Task: estimate the LDA result for InGaSSe (Pm) (+1.5% uniaxial strain along [100]).
Answer: mean electron effective mass 0.08 m_e

Task: estimate the GFN1-xTB (tight binding) result for As<sub>2</sub>Ga<sub>2</sub>InP (No. 156) (-1.2% axial strain in the [1-100] direction).
Answer: volume 24.0 Å³/atom

Q: What does GGA-PBEsol give for Al<sub>2</sub>Au<sub>3</sub>Cu<sub>2</sub>Pd<sub>2</sub> (No. 156)?
A: The density is 12.25 g/cm³, the mean distance to the nearest neighbour is 2.577 Å, the lattice constant a is 4.328 Å, the lattice constant c is 8.225 Å and the mean distance from the Pd site to its 14 nearest neighbours is 2.824 Å.

Q: What does GGA-PBE give for Al<sub>2</sub>AsSb (No. 115) ((001) in-plane biaxial strain of -1%)?
A: The energy relative to the unstrained cell is 1.584 meV/atom and the mean in-plane stress, positive in tension is -0.938 GPa.

Q: What does PBE+U give for O<sub>12</sub>ReV<sub>6</sub> (No. 148)?
A: The formation energy is -2.39 eV/atom.

Q: What does WC give for ClCu<sub>3</sub>S<sub>3</sub>Te (No. 160) (under +4.5% shear between [1-100] and [11-20])?
A: The theoretical smallest direct gap is 0.653 eV.

Task: estimate the LDA result for Au<sub>2</sub>IrPt (No. 187).
Answer: formation energy 0.25 eV/atom

Task: estimate the WC result for BiO<sub>2</sub>Tb<sub>2</sub> (No. 139).
Answer: density of states within about 0.2 eV of the Fermi level 2.340 states/eV per atom, spin polarisation near the Fermi level -94.57 % and largest spin moment on one atom 5.846 μB

Task: estimate the GGA-PBE result for IrV2NbO8 (No. 12).
Answer: formation energy -2.07 eV/atom

Task: estimate the optB86b-vdW+U result for a two-dimensional crystal of VOBr (vanadium(III) oxybromide) (ε<sub>biax</sub> = +2% in plane).
Answer: net magnetic moment 0.67 μB/atom

Q: What does GGA-PBEsol give for Li2Fe2PAs (P4mm) (spins alternating (001) planes)?
A: The density of states within about 0.4 eV of the Fermi level is 0.545 states/eV per atom and the largest spin moment on one atom is 0.280 μB.

Experimentally, Ga2O3 (C2/m) has a = 4.982, c = 13.433 Å (298 K, on the paper's own axes). Experimentally, unstrained Ga2O3 (beta, C2/m) has a density of 5.88 g/cm³.
Q: What does GGA-PBEsol give for β-gallia (No. 12) ((100) in-plane biaxial strain of -1%)?
A: The lattice constant a is 12.41 Å, the lattice constant b is 3.020 Å, the lattice constant c is 5.756 Å, the density is 5.928 g/cm³, the mean distance to the nearest neighbour is 1.863 Å and the shortest distance from Ga to its first shell of neighbours is 1.835 Å.